First-principles data

1. non-crystalline In-Ga oxide of metal composition In:Ga = 1:5, In atom (with a share of the trapped electrons; neighbours O at 2.10, 2.12, 2.15 and 2.24 Å; nearest metal Ga at 2.62 Å; 5.06 Å from the defect) at interstitial H (charge -1; as a hydroxyl; nearest metals In at 2.5 Å, Ga at 2.6 Å, Ga at 2.6 Å, In at 3.0 Å and Ga at 3.2 Å): r2SCAN (remark: such values missed their lab check, which had only other elements; a learned potential made the glass; metals trap two of the electrons, and in HSE06 such forms are almost never as stable as charge +1) ¹¹⁵In NQCC (C_Q) -281 MHz, EFG asymmetry parameter η 0.84
2. hydroxylated monoclinic HfO2(-111), with 2.3 terminal OH and 2.3 bridging OH per nm², surface Hf atom (bonded to 6 O, and to N of the adsorbate; 2.0 Å below the adsorbate-free surface's top heavy atom) beside intact adsorbed SiH2(NMe2)2, coverage 0.76 per nm²: PBEsol ΔSCF on r2SCAN+rVV10 geometries (remark: its lab check passed, but had no case like this; a bond of the surface opens; less sure for a transition metal in a compound) binding energy offset of the hafnium 4f7/2 photoemission peak from the substrate's own peak 0.35 eV
3. DMA on the clean ZrN(100) surface, coverage 0.73 per nm², intact: r2SCAN+rVV10 min. d(N–Zr), adsorbate N to surface Zr 2.48 angstrom, largest-magnitude change in C-N bond length on adsorption (signed) 0.017 angstrom
4. Si, substitutional platinum neighboring interstitial carbon, in its lowest form at each charge: r2SCAN minimum eigenvalue of the elastic dipole tensor P(q = -1), electron chemical potential at the VBM (positive for a defect that expands the host) -9.9 eV, intermediate principal value of the force dipole tensor (elastic dipole, positive for dilation of the crystal) in the -1 charge state, EF at the valence band top -6.1 eV, elastic dipole tensor, max. principal value (q = -1, EF at VBM, > 0 for expansion) 17.3 eV
5. wurtzite AlN [P63mc], Ag on Al's site, charge +1, 3 unpaired electrons, no free-carrier scattering, averaged over directions: PBEsol (partly with r2SCAN force constants) + T-matrix and Boltzmann transport (remark: the same calculation in r2SCAN missed its lab check on dopants that give free carriers; the defect's scattering is probably a little low; leaves out scattering by the defect's spin or reorientation; from a small supercell, whose images affect the defect strongly) defect density threshold for 10% suppression of κph at room temperature 2.2e+18 per cm³, defect density threshold for 50% suppression of κph at room temperature 4.7e+19 per cm³
6. ZnSe, zinc divacancy, in its lowest form at each charge: HSE06 (remark: the pair may not be bound; not checked against measurements) defect level E(-2/-3) − Ev, hydrostatic strain with ΔV/V₀ = -1.5% 1.576 eV, defect level E(-2/-3) − Ev, hydrostatic strain with ΔV/V₀ = +1.5% 1.641 eV, defect level (-2/-3) above Ev with -2% biaxial strain in the (001) plane, in the energetically preferred orientation 1.608 eV, defect level (-2/-3) above Ev with +2% biaxial strain in the (001) plane, in the energetically preferred orientation 1.593 eV, ε(-2/-3) − E_VBM for the lowest-energy orientation under [110] uniaxial stress at -1% strain 1.592 eV, ε(-2/-3) − E_VBM for the lowest-energy orientation under [110] uniaxial stress at +1% strain 1.603 eV
7. 4H-SiC, silver incorporated on the silicon sublattice, 4H polytype, hexagonal (h) Si site, charge -1, 2 unpaired electrons, no free-carrier scattering, 1e20 defects/cm³: r2SCAN + T-matrix and Boltzmann transport (remark: this method missed its lab check on dopants that give free carriers; the defect's scattering is probably a little low; leaves out scattering by the defect's spin or reorientation; rough, as its electronic state depends on the k-points; the force constants are rough; sensitive to a small gap between the defect's levels) mean phonon scattering rate at 2 THz due solely to defect-induced IFC changes 2.8 ns⁻¹, mean phonon scattering rate at 3 THz due solely to defect-induced IFC changes 21 ns⁻¹, mean phonon scattering rate at 4 THz due solely to defect-induced IFC changes 130 ns⁻¹, mean phonon scattering rate at 6 THz due solely to defect-induced IFC changes 270 ns⁻¹, mean phonon scattering rate at 8 THz due solely to defect-induced IFC changes 200 ns⁻¹, mean phonon scattering rate at 12 THz due solely to defect-induced IFC changes 150 ns⁻¹
8. Si0.5Ge0.5(100) slab with one Si-bound OH and one Ge-bound H per dimer, alternating between the two sides of the row, N atom (in F2N; bonded to 2 F, and to Ge of the surface) of reacted NF3 (split into F2N (on Ge) and F (on Si)), coverage 0.82 per nm²: r2SCAN on r2SCAN+rVV10 geometries (remark: one random arrangement of the alloy; other products may be lower; less sure, as electrons probably drifted into a level that the hole pulls down) q_Bader(N) with the core hole (hole charge included) 0.06 e, extra electrons in the adsorbate's Bader volumes with the core hole relative to the ground state (overestimate of charge transfer) 0.62
9. interstitial O near the interface of HfO2 on Ge(001), 5.9 Å into the amorphous HfO2 from interface 1, the upper (001) face of Ge against HfO2, bonded to 3 Hf + 1 O at charge 0, bonded to 3 Hf at charge -2: TASK (remark: one site in one model; includes a wider rearrangement of the stack; the defect moves or rebonds away from this site; its depth differs with its charge; the same calculation in HSE06 missed its lab check) U_eff = E(q+1) + E(q−1) − 2E(q) at q = -1 -1.47 eV
10. cyclo[CH2CH2CH2CH2CH](ads) → cyclo[CH2CH2CH2CHCH](ads) + H(ads) over Si-terminated Mo5Si3 (110): RPBE//rev-vdW-DF2 (remark: not checked against measurements) energy of reaction with all species adsorbed separately -0.30 eV
11. gas-phase reaction [Y(NHMe)3]2 → 2 Y(NHMe)3: a collision-limit estimate on ωB97M(2)//PBE0-D3(BJ) (remark: not checked against measurements) maximum possible log10 k∞ at 400 °C, k∞ in s⁻¹ 0.0
12. bond cleavage in CH3CH2I* to yield CH3CHI* and H* on Ir(111) with an acetylacetonate adlayer of 3.1 ligands nm⁻², 1.61 nm² cell, acac: acetylacetonate: rev-vdW-DF2 (remark: this method missed its lab check on clean surfaces' barriers; the layer has a lower arrangement that the search missed; the layer rearranges into a higher form than its reference, and a lower one may exist; the search may have missed a lower arrangement of the layer) forward activation barrier from the adsorbed reactant 2.03 eV, transition-state energy referenced to the vapor-phase reactant 1.65 eV
13. interstitial O near the interface of SiO2 on Si(110), 1.2 Å into the Si from interface 2, bonded to 2 Si at charge 0, bonded to 2 Si at charge -2: HISS (remark: one site in one model; its rebonding leaves an atom further out short of a bond; a charge may be bound only by the small cell; the same calculation in HSE06 missed its lab check) U_eff = E(q+1) + E(q−1) − 2E(q) at q = -1 -3.01 eV
14. N diffusion along the Σ13 (31-40)[0001] symmetric tilt grain boundary in hcp Ru: PBEsol (remark: the same calculation in r2SCAN missed its lab check) energy penalty for substitutional occupancy by N relative to its most stable state there 1.00 eV, ΔE(N_i) relative to the most stable N state there 0.00 eV
15. gas-phase abstraction Rh(EtCp)(CO)2 + Br → Rh(cyclo[C(CHCH3)CHCHCHCH])(CO)2 + HBr: transition-state theory with Eckart tunneling on ωB97M-V//ωB97X-D3(BJ) (remark: not checked against measurements; the pair may be trapped as a complex) log₁₀[k∞(100 °C)/(cm³ molec⁻¹ s⁻¹)] -12.7, log₁₀[k∞(200 °C)/(cm³ molec⁻¹ s⁻¹)] -12.6, log₁₀[k∞(300 °C)/(cm³ molec⁻¹ s⁻¹)] -12.4, log₁₀[k∞(400 °C)/(cm³ molec⁻¹ s⁻¹)] -12.3
16. InGaZnO4, primary O recoil, layered, Ga/Zn-ordered structure, axes b < a < c, bonded to 3 In and 1 Zn, 182-atom cell at 0 K, kicked along [-0.12 -1 0.98], 48° from pointing at a bonded neighbour, on a line that passes 0.6 Å from the Ga atom 4.5 Å ahead: r2SCAN molecular dynamics maximum kinetic energy of any atom other than the PKA at a recoil energy of 11.9 eV 1.6 eV, maximum kinetic energy of any atom other than the PKA at a recoil energy of 14.3 eV 1.8 eV, maximum kinetic energy of any atom other than the PKA at a recoil energy of 17.2 eV 1.8 eV
17. β-Si3N4(0001) with 6.0 OH and 6.0 NH per nm², etch step (*N)2(*NH)SiF + HF(g) → (*N)2SiF2···*NH2 (HF adding across the Si-N back bond (to *NH)), 1.50 nm² cell: HSE06-D3(BJ)//r2SCAN+rVV10 with a CCSD(T) cluster correction (remark: r2SCAN+rVV10 missed its lab check on barriers; the surface is metastable, as it has a lower form) intrinsic activation barrier (referenced to the adsorbed reactants) 1.51 eV
18. MnCl2(10-14), reaction Mn(SMe2)* + 2 Cl* → Mn vacancy + MnCl2(SMe2)(g) at a top Mn atom (originally bonded to 5 Cl), 1.58 nm² cell: r2SCAN+rVV10 (remark: not checked against measurements) E_des of the etch product 2.83 eV
19. bare GaN(10-10), surface N atom (bonded to 3 Ga, and to Si of the adsorbate; level with the adsorbate-free surface's top heavy atom) beside reacted SiH4 (split into SiH3 (on N) and H (on Ga)), coverage 1.01 per nm²: r2SCAN+rVV10 (remark: other products may be lower) d_min(N–Ga) 1.97 angstrom, longest N–Ga bond 2.03 angstrom, r(N_surf–Si_ads) 1.73 angstrom
20. alpha-Al2O3, magnesium incorporated on the aluminum sublattice neighboring nitrogen incorporated on the oxygen sublattice, charge +2, C1 symmetry: RPBE at r2SCAN's lattice average distance between the defect N atom and 2 neighboring O atoms 1.503 angstrom, smallest bond length r(Mg–O) at the defect centre 1.863 angstrom
21. bare GaP(110), etch step (*P)2(*PF)GaF → the surface without it + GaF(g) (GaF leaving; once the site has reacted with 1 F2), 1.25 nm² cell: RPBE//r2SCAN+rVV10 (remark: not checked against measurements; it's only for a move to another site) ΔEr for forming the adsorbed products, before they desorb 1.39 eV
22. F absorbed interstitially just under the Si-terminated TaSi2(10-12) surface, the most weakly bound atom of an adsorbed layer of 9.8 F atoms/nm² (10 per cell), with the others left on the surface, most stable site 2.15 to 4.3 Å deep: rev-vdW-DF2 (remark: the layer reconstructs the surface, and other reconstructions may be lower; metastable, as a structure with a displaced host atom lies lower) largest atomic displacement in the host lattice caused by all the cell's fluorine atoms together 1.25 angstrom, total host strain energy E_strain from all F atoms in the cell 5.13 eV
23. zirconium-doped Ga2O3 in the α (R-3c) phase (Zr on 3.12% of Ga sites, 1.3×10²¹ Zr atoms per cm³), periodic array of neutral dopants, at the undoped r2SCAN lattice, no spin-orbit coupling: HSE06 on r2SCAN geometries (remark: not checked against measurements) doped-to-undoped band velocity ratio at the Fermi surface, corrected for supercell band folding 0.99, retained spectral weight (unfolded band, Fermi surface) 95 %, Zr contribution to the band at the Fermi level 1.7 %, band weight on replaced host atom (undoped, at FS) 1.6 %
24. non-crystalline In-Zn oxide of metal composition In:Zn = 1:5, O atom (bonded to 1 In and 2 Zn; 3.12 Å from the defect) at an O vacancy holding one H (charge +1; as H on metal; the missing O was bonded to 1 In and 3 Zn; nearest metals In at 2.0 Å, Zn at 2.1 Å, Zn at 2.3 Å, Zn at 3.1 Å and Zn at 3.2 Å): HSE06 on r2SCAN geometries (remark: such values missed their lab check; a learned potential made the glass) ¹⁷O quadrupolar coupling constant C_Q 4.40 MHz